Computed values

DD-RSH-CAM predicts that Cs₂TeCl₄I₂ (I4/mmm) (at 4.5 GPa) has a computed energy band gap of 2.3 eV.
PET-OMat-S (machine-learned potential) predicts that PtTiZr (I4mm) has a bulk modulus B of 143 GPa.
rev-vdW-DF2 predicts that W (Ibam) has a computed energy band gap of 0.0 eV. Experimentally, W (phase not stated) has a band gap of 0 eV (a metal, no gap).
PBEsol predicts that CaPAs (P2₁/m) has a highest phonon frequency at q = 0 for the cell used in the calculation of 394.3 cm-1.
WC gives GaBNP (P3m1) (-3.6% biaxial strain in the (0001) plane) a conduction-band effective mass of 0.24 m0.
r2SCAN+rVV10 gives CrSnInF₆ (P3) (remark: doubtful; without LO-TO splitting) a highest-frequency Γ mode without LO–TO splitting of 543 cm-1.
r2SCAN predicts that Mg4STe3 (Pmn21) has a mh* (harmonic average over directions) of 0.825 m0.
r2SCAN+rVV10 predicts that Li2Al (Cmmm) has a mean density of states in a window of roughly ±0.2 eV centred on EF of 0.258 states/eV per atom.
r2SCAN gives Al₃PdCa₂ (R3̄m) a ρλ product along [001] of 14.93 10⁻¹⁶ Ω m².
MACE-MPA-0 (machine-learned potential) predicts that dhcp Pd (-1.6% uniaxial strain along [11-20]) has a strain energy Es of 1.726 meV atom⁻¹ and a σ (uniaxial, tension positive) of -2.314 GPa.
r2SCAN predicts that AlCs₂Br₅ (P4/mmm) (remark: without LO-TO splitting) has a highest-frequency Γ mode without LO–TO splitting of 308 cm-1.
r2SCAN predicts that Sn₄PbSeTe₄ (I4mm) has a computed lowest direct band-gap energy E_dir of 0.338 eV.
WC gives Hf2N2Se (P-3m1) a computed energy band gap of 0.5 eV.
HSE06 gives ZrNb3N4 (Pm-3m) a computed energy band gap of 0.0 eV.
PBEsol gives Nb₂KRbO₆ (R3m) a c33 of 223.2 GPa, a c44 of 30.66 GPa, a Poisson's ratio (Hill) of 0.350, a longitudinal sound velocity vl (polycrystalline) of 5.738 km/s, a transverse sound velocity vt of the polycrystalline aggregate of 2.754 km/s and a Debye temperature from elastic constants of 390.8 K.
PBEsol predicts that InGa6P4Sb3 (Cm) has a minimum optical phonon frequency ω_min at the Γ point (imaginary modes negative) of 33.57 cm-1.
r2SCAN gives Zn₂Pd₃Ti (P4/mmm) a ρ0λ averaged over transport directions of 13.91 10⁻¹⁶ Ω m², a (ρλ)_ab of 14.12 10⁻¹⁶ Ω m² and a ρλ product along [001] of 13.49 10⁻¹⁶ Ω m².
HSE06 predicts that NiYGe (P6₃/mmc) (remark: without LO-TO splitting) has a highest-frequency Γ mode without LO–TO splitting of 228 cm-1.
rev-vdW-DF2 gives TiWS₂Se₂ (R3m) (remark: doubtful: it includes the strain energy of another functional's geometry) an enthalpy of formation of -1.0 eV per atom.
LDA gives SiSn (Amm2) a mean density of states in a window of roughly ±0.2 eV centred on EF of 0.063 states/eV per atom.
HSE06 gives AlNaCs₂H₆ (Fm3̄m) a computed energy band gap of 3.2 eV.
SCAN+rVV10 gives Pd₂ZrHf (Pmmm) an enthalpy of formation of -0.7 eV per atom.
r2SCAN+SOC gives PdTa₈ (I4/mmm) (at 3 GPa) a mean density of states in a window of roughly ±0.2 eV centred on EF of 0.722 states/eV per atom.
PET-OMAD-S (machine-learned potential) gives TiMo2TaSi4 (Pmm2) (-1.5% uniaxial strain along [010]) an atomic volume of 15 Å³/atom.